Simulation summary

## RbAg3TeSe (P3m1)
PBEsol results
bulk modulus K: 13 GPa

## AlPt$_{2}$Mg (P4/mmm)
HSE06 results
bulk modulus K: 158 GPa

## La$_{4}$Se$_{3}$S (Pm$\bar{3}$m)
PBEsol results
bulk modulus K: 80 GPa

## ZrHfLa$_{2}$Ge$_{2}$ (Immm)
HSE06 results
bulk modulus K: 69 GPa

## barium fluorotitanate (BaTiF$_{6}$) (Fm$\bar{3}$m)
HSEsol results
bulk modulus K: 47 GPa

## Pt$_{8}$W (I4/mmm)
EAM (force field) results
bulk modulus K: 247 GPa

## AlHf$_{2}$Zr$_{3}$C$_{2}$ (P3m1)
PBEsol results
bulk modulus K: 132 GPa

## Pt$_{2}$MoW (P4/mmm)
PET-OMAD-S (machine-learned potential) results
bulk modulus K: 294 GPa

## Y3Lu3Ru4In2 (I4/mmm)
PET-MAD-S 1.6 (machine-learned potential) results
bulk modulus K: 89 GPa

## ZnSc$_{3}$O (Pm$\bar{3}$m)
SevenNet-l3i5 (machine-learned potential) results
bulk modulus K: 86 GPa

## Al$_{3}$PdZr$_{2}$ (R$\bar{3}$m)
HSE06 results
bulk modulus K: 134 GPa

## In$_{2}$Cd$_{3}$ZnP$_{2}$N$_{8}$ (P1)
PBEsol results
bulk modulus K: 156 GPa

## Ni$_{6}$NbSi (P$\bar{6}$m2)
SevenNet-l3i5 (machine-learned potential) results
bulk modulus K: 224 GPa

## HfGaAl (Imma)
PET-OMat-S (machine-learned potential) results
bulk modulus K: 118 GPa

## In$_{6}$N$_{5}$P (P31m)
PET-MAD-S 1.6+D3(BJ) (machine-learned potential) results
bulk modulus K: 124 GPa

## TaNi (P4/nmm)
PBEsol results
bulk modulus K: 230 GPa

## InTl$_{2}$Sc$_{6}$S$_{3}$ (C2/m)
PBEsol results
bulk modulus K: 82 GPa

## Zn$_{3}$Be$_{2}$STe$_{4}$ (R3m)
PBEsol results
bulk modulus K: 57 GPa

## Bi$_{3}$Li$_{12}$Sb (Pm$\bar{3}$m)
PBEsol results
bulk modulus K: 31 GPa

## TiSnSiGeO$_{7}$ (P1)
MACE-MPA-0 (machine-learned potential) results
bulk modulus K: 100 GPa

## GaCuSeS (Cc)
PET-OMat-S (machine-learned potential) results
bulk modulus K: 67 GPa

## Al$_{3}$Ta$_{5}$ZrC$_{3}$ (Cm)
PBEsol results
bulk modulus K: 193 GPa

## Ni$_{2}$TaSi$_{2}$ (I4/mmm)
HSE06 results
bulk modulus K: 220 GPa

## Y6AlGaC2 (Fm-3m)
MACE-MPA-0 (machine-learned potential) results
bulk modulus K: 83 GPa

## MgZnPt$_{2}$Sr (I$\bar{4}$m2)
PET-OMAD-S (machine-learned potential) results
bulk modulus K: 86 GPa

## ZnLa (Pm$\bar{3}$m)
rev-vdW-DF2 results
bulk modulus K: 49 GPa

## LaTi2Al4 (I4/mmm)
PBEsol results
bulk modulus K: 88 GPa

## Mo$_{3}$TiSi$_{2}$ (Fmm2)
HSE06 results
bulk modulus K: 238 GPa

## TaHf2Mo3Al2 (C2)
SevenNet-l3i5 (machine-learned potential) results
bulk modulus K: 164 GPa

## BaSr$_{3}$AsBiO (I4mm)
HISS results
bulk modulus K: 42 GPa

## GaCuHf (P$\bar{6}$m2)
PBEsol results
bulk modulus K: 141 GPa

## CsLiPbF6 (P312)
SevenNet-l3i5 (machine-learned potential) results
bulk modulus K: 21 GPa